| Formula | Case | Functional | Remark | Electronic energy of the third intermediate (an adduct) with respect to the isolated reactants [kJ mol⁻¹] | Electronic energy of the fourth transition state relative to the separated reactants (Ge-F forms and H transfer) [kJ/mol] | ΔE_elec of adduct IM4 relative to the isolated reactants [kJ mol⁻¹] | TS5 electronic energy for the Ge–N scission step referenced to the reactants at infinite separation [kJ mol⁻¹] | Product complex (PC) electronic energy relative to infinitely separated reactants [kJ mol⁻¹] |
|---|---|---|---|---|---|---|---|---|
| cleavage by aqueous HF of the Ge–N bond in a GeF₃-NHGe(OH)₃ cluster modeling the oxidized surface of germanium nitride | 3 additional explicit H₂O, etchant at 1 mol L⁻¹, associative reaction path | ωB97M-V/SMD//B3LYP-D4 | this method missed its lab check | -97.3 | -87.9 | -146.8 | -98.1 | -142.8 |